When GaAlAgKS4 (I-4, no. 82) is calculated with GGA-PBEsol, the static dielectric constant is 8.3.